Computed values

tris(N,N'-diisopropylformamidinato)yttrium adsorbed on α-cristobalite SiO2(101) with 4.9 single silanols per nm², adsorbed as the whole molecule, 0.61 per square nanometre by HSE06-D3//r2SCAN+rVV10 (remark: the same calculation in r2SCAN+rVV10 missed its lab check) → adsorption energy E_ads (negative = exothermic) -1.23 eV
clean beta-phase Si3N4(0001) substrate after HfCl4 adsorption, adsorbed as the whole molecule, 0.67 per square nanometre by r2SCAN+rVV10 (remark: not checked against measurements; partly dissociated, with a bond stretched by over 18%; the surface is metastable, as it has a lower form) → adsorption energy E_ads (negative = exothermic) -5.81 eV
SF4 bound to hydroxylated monoclinic ZrO2(-111), areal density of bridging OH 4.5/nm², adsorbed as the whole molecule, 0.75 per square nanometre by rev-vdW-DF2//r2SCAN+rVV10 (remark: not checked against measurements; at best metastable, as a reacted form is lower in r2SCAN+rVV10) → adsorption energy E_ads (negative = exothermic) -0.84 eV
AlMe3 adsorbed on bare Si(111), with adatoms and rest atoms (2×2), adsorbed as the whole molecule, 0.65 per square nanometre by HSE06-D3//r2SCAN+rVV10 (remark: the same calculation in r2SCAN+rVV10 missed its lab check; counts from the monomer, though the vapour can be largely dimers; at best metastable, as a reacted form is lower in r2SCAN+rVV10) → adsorption energy E_ads (negative = exothermic) -1.26 eV
NO adsorbed on amorphous Al2O3 with 7.2 F per nm², coverage 0.90 per nm², intact by HSE06-D3//r2SCAN+rVV10 (remark: not checked against measurements; one small patch, and a learned potential made the glass; the surface is metastable, as it has a lower form) → adsorption energy E_ads (negative = exothermic) -0.47 eV
SiCl4 adsorbed on TiN(111) with F occupying all sites of the next N layer, adsorbed as the whole molecule, 1.08 per square nanometre by rev-vdW-DF2 (remark: not checked against measurements; an idealized termination) → adsorption energy E_ads (negative = exothermic) -0.32 eV
hydroxylated monoclinic HfO2(-111) (2.3 terminal OH and 2.3 bridging OH per nm²) with adsorbed WCl6, adsorbed as the whole molecule, 0.76 per square nanometre by ωB97M-V//r2SCAN+rVV10 (remark: not checked against measurements; at best metastable, as a reacted form is lower in r2SCAN+rVV10; a bond of the surface opens) → adsorption energy E_ads (negative = exothermic) -1.78 eV
H2O adsorbed on fluorinated anatase TiO2(101), with 5.2 terminal F and 5.2 bridging F per nm², coverage 0.86 per nm², intact by ωB97M-V//r2SCAN+rVV10 (remark: not checked against measurements) → adsorption energy E_ads (negative = exothermic) -0.31 eV
RuOF on O-precovered Ru(0001) (3.9 O/nm²), A = 1.02 nm² by RPBE//rev-vdW-DF2 (remark: the same calculation in rev-vdW-DF2 missed its lab check on clean surfaces) → E_ads (negative if bound) -3.17 eV, adsorption energy relative to that on the clean surface (positive = destabilized) 0.77 eV
acetylacetone in its enol form on bare Pd(111), adsorbed as the whole molecule, 0.95 per square nanometre by rev-vdW-DF2 (remark: the same calculation in r2SCAN+rVV10 missed its lab check) → adsorption energy E_ads (negative = exothermic) -1.19 eV
Al(CH3)3 on the (111) surface of molybdenum by rev-vdW-DF2 (remark: this method missed its lab check; some starts fell apart, so it may be short-lived) → E_ads (negative if bound) -3.10 eV, formation energy with Al(s), CH4(g) and H2(g) as reference states -1.09 eV
MoOCl4 adsorbed on the silicon-terminated (112) face of tetragonal MoSi2 already covered with 12.1 oxygen atoms per square nanometer, A = 1.24 nm² by rev-vdW-DF2 (remark: this method missed its lab check on clean surfaces; the surface itself rearranges; an adsorbed state may be short-lived; it may split as it lands; the layer has a lower arrangement that the search missed; may include a further rebuilding of the surface) → E_ads (negative if bound) -1.84 eV
PH3 adsorbate on hydroxylated rutile SnO2(110) with surface densities of 4.7 nm⁻² terminal OH and 4.7 nm⁻² bridging OH, adsorbed as the whole molecule, 0.78 per square nanometre by rev-vdW-DF2//r2SCAN+rVV10 (remark: not checked against measurements; depends on the slab's thickness) → adsorption energy E_ads (negative = exothermic) -0.29 eV
SiMe2(NMe2)2 adsorbed on fluorinated wurtzite ZnO(10-10), with 11.9 F per nm², coverage 0.75 per nm², intact by r2SCAN+rVV10 (remark: not checked against measurements; the surface is metastable, as it has a lower form; a bond of the surface opens) → adsorption energy E_ads (negative = exothermic) -1.74 eV
H2 adsorbed on Si-terminated CoSi2(111) by r2SCAN+rVV10//rev-vdW-DF2 (remark: the same calculation in rev-vdW-DF2 missed its lab check) → E_ads (negative if bound) -0.04 eV
(CH3)2NNH2 on F-precovered Ir(111) (9.7 F/nm²), A = 1.03 nm² by RPBE//rev-vdW-DF2 (remark: the same calculation in rev-vdW-DF2 missed its lab check on clean surfaces) → E_ads (negative if bound) -2.21 eV, adsorption energy relative to that on the clean surface (positive = destabilized) -1.74 eV
cyclo-CH(CH3)CH2CH2CH2CH2_ads at the Hf/N-terminated HfN(100) surface by RPBE//rev-vdW-DF2 (remark: the same calculation in rev-vdW-DF2 missed its lab check; the program warned about an electronic state) → E_ads (negative if bound) 0.30 eV, formation energy ΔEf with respect to gaseous CH4 and H2 5.15 eV